Simulation summary

r²SCAN predicts that an ordered alloy with In on 1 of 16 Si sites in silicon (Si) (#227) (cell formula Si₁₅In, SG F4̄3m, charge 0, shear plane (111), shear direction [112̄], other σ_ij = 0) has a separation of the silicon–indium neighbours most extended by the load when sheared to 17.5% strain of 2.545 Å, a separation of the silicon–indium neighbours most extended by the load when sheared to 21% strain of 2.561 Å, a separation of the silicon–indium neighbours most extended by the load when sheared to 24.5% strain of 2.578 Å, a separation of the silicon–indium neighbours most extended by the load when sheared to 28% strain of 2.594 Å, a separation of the silicon–indium neighbours most extended by the load when sheared to 31.5% strain of 2.610 Å and a separation of the silicon–indium neighbours most extended by the load when sheared to 35% strain of 2.625 Å.